Computed values

Within r2SCAN on r2SCAN+rVV10 geometries, a surface Ru atom (bonded to H and 9 Ru; level with the adsorbate-free surface's top heavy atom; one of 3 alike) beside the adsorbed product of the step H2O → OH* + H* (H2O dissociates at a bond to H) on Ru(0001) (clean surface) (coverage 0.99 per nm²) (remark: the product may have lower forms) is found to have a ground-state q_Bader(Ru) of 0.02 e, a Q_Bader of Ru (final state, incl. core-hole charge) of -0.26 e and a CLS_max − CLS_min for Ru 3d5/2 over like atoms (initial state) of 0.09 eV.
Within DFT (PBEsol), W→Rh substitution (W in place of Rh) at the Σ3 (111)[1-10] symmetric tilt GB in CsCl-structure RhAl (one solute atom per 0.61 nm²) (remark: not checked against measurements) is found to have a lowest segregation energy, referenced to a substitutional site in bulk RhAl (negative values favour segregation) of -0.84 eV.